DFT results

Crystal & Symmetry & System & Functional & Magnetization M [μB per atom] \\
\hline
MnCo$_{5}$ & P4/mmm, no. 123 & (110) slab, 6.9-Å-thick slab & HSE06 hybrid DFT & 2.22 \\